| formula | system | method | remark | result |
|---|---|---|---|---|
| isolated neutral Nb–Sb atom pair | different orbitals for different spins, lowest state found | scalar-relativistic MP2 | unlike r2SCAN's | net number of unpaired spins (0.4 Å apart) 0.00; net number of unpaired spins (0.45 Å apart) 0.00; net number of unpaired spins (1.3 Å apart) 0.00; net number of unpaired spins (1.8 Å apart) 2; net number of unpaired spins (2 Å apart) 0.00; net number of unpaired spins (2.2 Å apart) 0.00 |
| an isolated pair of neutral Si and Sc atoms | lowest electronic state found, spin-unrestricted | scalar-relativistic r²SCAN | spin-contaminated, so the true ground state's may differ | net number of unpaired spins (2.2 Å apart) 1 |
| isolated neutral Cu–Tc atom pair | different orbitals for different spins, lowest state found | scalar-relativistic ωB97M-V | unlike r2SCAN's | net number of unpaired spins (0.35 Å apart) 0.00; net number of unpaired spins (0.5 Å apart) 0.00; net number of unpaired spins (1.5 Å apart) 2; net number of unpaired spins (2.2 Å apart) 4 |
| isolated neutral Mo–Ag atom pair | different orbitals for different spins, lowest state found | scalar-relativistic PBE0 | unlike r2SCAN's | net number of unpaired spins (0.3 Å apart) 1; net number of unpaired spins (1.2 Å apart) 1; net number of unpaired spins (1.3 Å apart) 1 |
| isolated neutral As–Bi atom pair | different orbitals for different spins, lowest state found | scalar-relativistic Hartree-Fock | unlike r2SCAN's | net number of unpaired spins (0.5 Å apart) 4; net number of unpaired spins (0.6 Å apart) 4 |
| isolated neutral K–Zn atom pair | different orbitals for different spins, lowest state found | scalar-relativistic r²SCAN | - | net number of unpaired spins (1.8 Å apart) 1; net number of unpaired spins (2 Å apart) 1; net number of unpaired spins (2.2 Å apart) 1; net number of unpaired spins (2.4 Å apart) 1; net number of unpaired spins (2.6 Å apart) 1; net number of unpaired spins (2.8 Å apart) 1 |
| isolated neutral Cu–La atom pair | different orbitals for different spins, lowest state found | scalar-relativistic PBE0 | unlike r2SCAN's | net number of unpaired spins (0.3 Å apart) 2; net number of unpaired spins (0.35 Å apart) 2; net number of unpaired spins (0.4 Å apart) 2 |
| an isolated pair of neutral Ca and Co atoms | lowest electronic state found, spin-unrestricted | scalar-relativistic r²SCAN | - | net number of unpaired spins (1.1 Å apart) 1; net number of unpaired spins (1.2 Å apart) 1; net number of unpaired spins (1.3 Å apart) 1; net number of unpaired spins (1.4 Å apart) 1; net number of unpaired spins (1.5 Å apart) 1; net number of unpaired spins (1.6 Å apart) 1 |
| isolated neutral Pd–Os atom pair | different orbitals for different spins, lowest state found | scalar-relativistic LDA | unlike r2SCAN's | net number of unpaired spins (1.2 Å apart) 0.00; net number of unpaired spins (1.4 Å apart) 0.00; net number of unpaired spins (1.6 Å apart) 2 |
| isolated neutral V–Fe atom pair | different orbitals for different spins, lowest state found | scalar-relativistic r²SCAN | - | net number of unpaired spins (0.5 Å apart) 1; net number of unpaired spins (0.6 Å apart) 1; net number of unpaired spins (0.7 Å apart) 1; net number of unpaired spins (0.8 Å apart) 1; net number of unpaired spins (0.9 Å apart) 1; net number of unpaired spins (1 Å apart) 1 |
| an isolated pair of neutral B and Ir atoms | lowest electronic state found, spin-unrestricted | scalar-relativistic ωB97M-V | unlike r2SCAN's | net number of unpaired spins (1.5 Å apart) 0.00 |
| isolated neutral F–Lu atom pair | different orbitals for different spins, lowest state found | scalar-relativistic CCSD(T) | unlike r2SCAN's | net number of unpaired spins (0.45 Å apart) 2; net number of unpaired spins (0.5 Å apart) 2; net number of unpaired spins (0.6 Å apart) 2; net number of unpaired spins (0.7 Å apart) 2 |